First-principles data

## K2ScInO4 in P-6m2, superlattice with a 2 + 2 repeat
r²SCAN results
ΔEf: -2.45 eV per atom

## ZnCdTi2O6 in R3, superlattice with a 1 + 1 repeat
PBEsol results
ΔEf: -2.35 eV per atom

## Nb5V5Pd2 in Pmmm, superlattice with a 1 + 1 repeat
SCAN results
remark: doubtful: it includes the strain energy of another functional's geometry
ΔEf: -0.02 eV per atom

## NbRuO4 in Cmmm, superlattice with a 1 + 1 repeat
RPA@r2SCAN results
ΔEf: -1.90 eV per atom

## Hf2ZrTiC2Si2 in Pm, 1 + 1 superlattice
vdW-DF-cx results
remark: doubtful: it includes the strain energy of another functional's geometry
ΔEf: -0.85 eV per atom

## Ir2SnGe in P-6m2, superlattice with a 1 + 1 repeat
HSE06 results
remark: doubtful: it includes the strain energy of another functional's geometry
ΔEf: -0.33 eV per atom

## HfZrAl3 in Cc, superlattice with a 2 + 2 repeat
BEEF-vdW results
ΔEf: -0.48 eV per atom

## Ta6FeRu in C2/m, superlattice with a 2 + 2 repeat
r²SCAN results
ΔEf: -0.07 eV per atom

## A15 Nb3Pt in Pm-3n
TPSS results
remark: doubtful: it includes the strain energy of another functional's geometry
ΔEf: -0.40 eV per atom

## Ag2SiSTe2 in Cmc21
MS-B86bl results
remark: doubtful: it includes the strain energy of another functional's geometry
ΔEf: -0.09 eV per atom

## Li4SiGeTe6 in Pmm2, superlattice with a 2 + 2 repeat
HSE06 results
ΔEf: -0.61 eV per atom

## Zr3Ta3AlIr in R32, 2 + 2 superlattice
MACE-MPA-0 (machine-learned potential) results
ΔEf: -0.26 eV per atom

## HgCu2SbSe4 in I-42m
PBEsol results
ΔEf: -0.13 eV per atom

## HfZrTi2Ge8 in Pmm2, superlattice with a 2 + 2 repeat
PET-MAD-S 1.6 (machine-learned potential) results
ΔEf: -0.47 eV per atom

## Na2SrSeS in P3m1, superlattice with a 3 + 3 repeat
SOGGA results
ΔEf: -1.40 eV per atom

## NbSnAs in P4/nmm
PBEsol results
ΔEf: -0.17 eV per atom

## A15 Mo3Ge in Pm-3n
LDA results
remark: doubtful: it includes the strain energy of another functional's geometry
ΔEf: -0.15 eV per atom
measured: formation enthalpy = -21 kJ/mol

## K2ZrTiO6 in Cm, superlattice with a 1 + 1 repeat
LAK results
remark: doubtful: it includes the strain energy of another functional's geometry
ΔEf: -2.70 eV per atom

## ZrMnGaC in P-6m2
MS1 results
remark: doubtful: it includes the strain energy of another functional's geometry
ΔEf: -0.34 eV per atom

## InCl in Fm-3m
RPA@r2SCAN results
remark: doubtful: it includes the strain energy of another functional's geometry
ΔEf: -0.91 eV per atom
measured: InCl (P213): formation enthalpy = -186.2 kJ/mol (298.15 K)

## Y3ZrIr2Rh2 in P4/mmm, superlattice with a 4 + 4 repeat
PET-OMAD-S (machine-learned potential) results
ΔEf: -0.80 eV per atom

## MgZnPb2Bi4 in P4/mmm, superlattice with a 1 + 1 repeat
HSE06 results
remark: doubtful: it includes the strain energy of another functional's geometry
ΔEf: 0.06 eV per atom

## CrCoCuIn in P4/nmm, superlattice with a 1 + 1 repeat
WC results
ΔEf: 0.20 eV per atom

## MgCoPtIn in P4/mmm, 1 + 1 superlattice
WC results
remark: doubtful: it includes the strain energy of another functional's geometry
ΔEf: -0.24 eV per atom

## Zn2Cd2S2SeTe in P-4, superlattice with a 2 + 2 repeat
HSE06 results
ΔEf: -0.74 eV per atom

## Ba2Ca2Mg3Cd in Cmm2, superlattice with a 2 + 2 repeat
HSE06 results
ΔEf: -0.10 eV per atom

## D03 TaW3
PET-OMAD-S (machine-learned potential) results
ΔEf: -0.07 eV per atom

## TiW2Mn in P4/nmm
LDA results
remark: doubtful: it includes the strain energy of another functional's geometry
ΔEf: -0.12 eV per atom

## BaSrCu6Si2 in P-4m2, superlattice with a 1 + 1 repeat
HSE06 results
ΔEf: -0.19 eV per atom

## LiCuAl2Se2S2 in P-4, 2 + 2 superlattice
PET-OMat-S (machine-learned potential) results
ΔEf: -0.95 eV per atom

## SrLiIn2Sn in I4mm
PET-OMat-S (machine-learned potential) results
ΔEf: -0.40 eV per atom

## TiNbMoCu in Pmmm, superlattice with a 2 + 2 repeat
BEEF-vdW results
ΔEf: -0.06 eV per atom